DFT results

| compound | space group | method | remark | net magnetization [μB per atom] |
|---|---|---|---|---|
| V6GaSi | Pm-3, No. 200 | GGA-PBEsol | - | 0.00 |
| Ba2Sr3Rh2Pd2Ge4H5F | Imm2 | GGA-PBEsol | - | 0.00 |
| Be2PF | R-3m | r2SCAN+rVV10 | - | 0.00 |
| RaAl12O19 | P63mc, No. 186 | r2SCAN meta-GGA | - | 0.00 |
| BaIr2B2 | Fddd, No. 70 | r2SCAN meta-GGA | - | 0.00 |
| rock-salt YBi | Fm-3m, No. 225 | r2SCAN+rVV10 | - | 0.00 |
| CuV2S4 | F-43m | r2SCAN meta-GGA | - | 0.43 |
| Mg4CrS5 | Cc | r2SCAN meta-GGA | the magnetic order is undecided | 0.40 |